| Crystal | Space group | System | Theory | Remark | Result | experiment |
|---|---|---|---|---|---|---|
| IGZO | R3m | -4.5% axial strain in the [0001] direction | GGA-PBEsol | - | hole mass (harmonic mean over directions) 1.984 m_e; energy relative to the unstrained cell 13.26 meV/atom; uniaxial stress, positive in tension -7.654 GPa | - |
| ordered Ga$_{0.25}$Al$_{0.75}$As | Pm | shear strain of +0.75% between the [001] and [100] directions | PBEsol+D3(BJ) | - | hole mass (harmonic mean over directions) 0.205 m_e | - |
| ordered LiCl$_{0.8}$Br$_{0.2}$ | I4/mmm | - | r2SCAN+rVV10 | - | hole mass (harmonic mean over directions) 1.002 m_e | - |
| ordered Sn$_{0.75}$Ge$_{0.25}$O$_2$ | C2/m | under biaxial strain of +1% in the (001) plane | GGA-PBEsol | - | hole mass (harmonic mean over directions) 1.448 m_e; energy relative to the unstrained cell 1.770 meV/atom; mean in-plane stress, positive in tension 2.681 GPa | - |
| ScInAlN$_3$ | Cm | (001)-plane biaxial strain: -3.6%, cell clamped out of plane | GGA-PBEsol | - | hole mass (harmonic mean over directions) 0.997 m_e; energy relative to the unstrained cell 48.29 meV/atom; mean in-plane stress, positive in tension -21.60 GPa | - |
| ScIn$_3$O$_6$ | R$\bar{3}$ | - | TPSS | doubtful | hole mass (harmonic mean over directions) 2.333 m_e | - |
| CuAu-ordered GaAs$_{0.5}$P$_{0.5}$ | P$\bar{4}$m2 | under biaxial strain of -3% in the (001) plane | GGA-PBEsol | - | hole mass (harmonic mean over directions) 0.152 m_e; energy relative to the unstrained cell 16.80 meV/atom; mean in-plane stress, positive in tension -4.267 GPa | - |
| ordered Cd$_{0.25}$Zn$_{0.75}$S$_{0.5}$Se$_{0.5}$ | P3m1 | - | WC | - | hole mass (harmonic mean over directions) 0.318 m_e | - |
| antimony sulfobromide | Pnma | - | PBE+D3 | - | hole mass (harmonic mean over directions) 0.667 m_e | - |
| rock-salt AgCl | Fm-3m | - | r2SCAN meta-GGA | - | hole mass (harmonic mean over directions) 0.709 m_e | - |
| ordered Hf$_{0.25}$Zr$_{0.75}$O$_2$ | Pmm2 | shear strain of +2.25% between the [100] and [010] directions | GGA-PBEsol | doubtful | hole mass (harmonic mean over directions) 1.453 m_e | - |
| Ga$_2$AlN$_3$ | P3m1 | 6 GPa | GGA-PBEsol | - | hole mass (harmonic mean over directions) 0.630 m_e | - |
| zhangpeishanite (BaFCl) | - | 0.5 GPa | r2SCAN meta-GGA | - | hole mass (harmonic mean over directions) 1.572 m_e; melting point 1268 K | BaFCl (PbFCl type, P4/nmm) at ambient pressure: melting point = 1281 K |
| NaY2FeO6 | R-3 | +3% uniaxial strain along [0001] | PBEsol+U | - | hole mass (harmonic mean over directions) 3.148 m_e; largest spin moment on one atom 3.083 μB | - |
| WMoO6 | Pm | +3% biaxial strain in the (001) plane, other dimensions held | revPBE | doubtful | hole mass (harmonic mean over directions) 1.930 m_e | - |
| ordered Ga$_{0.125}$Al$_{0.875}$N | Pmm2 | +0.5% axial strain in the [001] direction | GGA-PBEsol | doubtful | hole mass (harmonic mean over directions) 1.116 m_e | - |
| Y6AlN7 | C2/m | - | GGA-PBE | - | hole mass (harmonic mean over directions) 0.396 m_e | - |
| PbAl2HfO6 | P4/mmm | at 6 GPa | mBJ | - | hole mass (harmonic mean over directions) 0.526 m_e | - |
| NiBi$_2$HfO$_6$ | R3 | - | PBE+U | doubtful | hole mass (harmonic mean over directions) 1.429 m_e | - |
| Sn2GeSe6 | - | sheet, +3% biaxial strain in its plane | GGA-PBEsol | - | hole mass (harmonic mean over directions) 0.352 m_e; energy relative to the unstrained cell 17.99 meV/atom; mean in-plane stress, positive in tension 2.258 N/m | - |
| ordered In$_{0.5}$Al$_{0.5}$N | R3m | constrained to the InGaN$_2$ lattice | r2SCAN meta-GGA | - | hole mass (harmonic mean over directions) 0.380 m_e | - |
| Sc$_2$AlN$_3$ | P$\bar{3}$m1 | - | GGA-PBE | - | hole mass (harmonic mean over directions) 0.435 m_e | - |
| In$_2$GeSiO$_7$ | Cm | - | DFT-LDA | doubtful | hole mass (harmonic mean over directions) 2.470 m_e | - |
| ordered CdSn$_{0.5}$Si$_{0.5}$O$_3$ | R3 | (10$\bar{1}$0)-plane biaxial strain: -3.6%, cell clamped out of plane | AM05 | doubtful | hole mass (harmonic mean over directions) 1.950 m_e | - |